First-principles data

The (100) surface of IrIn2O6 [Pnnm] (10.0 Å film) was studied in LDA (remark: doubtful: it includes the strain energy of another functional's geometry), where its surface energy equals 0.92 J/m2. Within r²SCAN, a (001)-oriented surface of K₂IrBr₆ [C2/m] (17.8 Å film) is found to have a surface energy of 0.09 J/m2. Measurements on GaAs (zinc-blende, F-43m) find a surface energy of 0.86 J/m² ((110) face). Within Tersoff (force field), a (100)-oriented surface of GaAs [P4₂/mnm] (10.4 Å film) is found to have a surface energy of 0.65 J/m2. The (10-11) surface of Mo6Ni7 [R-3m] (12.1 Å film) was studied in LDA (remark: doubtful: it includes the strain energy of another functional's geometry), where its surface energy equals 3.47 J/m2. The (11-20) surface of InAl3As4 [P3m1] (6.1 Å film) was studied in PBEsol, where its surface energy equals 0.69 J/m2. A (10-10)-oriented surface of IrGa₂ [P-62m] (6.1 Å film) was studied in PBEsol, where its surface energy equals 1.48 J/m2. Within r2SCAN+rVV10, the (100) surface of BaCoTe2O8 [C2/m] (12.7 Å film) (remark: doubtful: it includes the strain energy of another functional's geometry) is found to have a surface energy of 0.51 J/m2. A (110)-oriented surface of CuPtSb [F-43m] (12.9 Å film) was studied in HSE06 (remark: doubtful: it includes the strain energy of another functional's geometry), where its surface energy equals 0.93 J/m2. A (110)-oriented surface of CrTi₂Te₄ [C2/m] (7.2 Å film) was studied in CHGNet 0.3.0 (machine-learned potential), where its surface energy equals 0.29 J/m2. The (001) surface of Ni3Si4 [C2/m] (9.0 Å film) was studied in HISS (remark: doubtful: it includes the strain energy of another functional's geometry), where its surface energy equals 1.55 J/m2. A (100)-oriented surface of TiCu₃ [Pmmn] (6.4 Å film) was studied in HSE06 (remark: doubtful: it includes the strain energy of another functional's geometry), where its surface energy equals 1.84 J/m2. Within r2SCAN+SOC, the (010) surface of MoPd5 [Cmmm] (11.6 Å film) is found to have a surface energy of 1.52 J/m2. The (100) surface of MnPdNiGa [I-4m2] (9.5 Å film) was studied in HISS (remark: doubtful: it includes the strain energy of another functional's geometry), where its surface energy equals 1.48 J/m2. A (001)-oriented surface of LaCoGe₂ [Cmcm] (10.5 Å film) was studied in LDA (remark: doubtful: it includes the strain energy of another functional's geometry), where its surface energy equals 1.50 J/m2. A (010)-oriented surface of KHO [P2₁/c] (9.8 Å film) was studied in optB88-vdW (remark: doubtful: it includes the strain energy of another functional's geometry), where its surface energy equals 0.58 J/m2. A (001)-oriented surface of MoSi2-type OsAl₂ (8.3 Å film) was studied in rSCAN, where its surface energy equals 2.12 J/m2.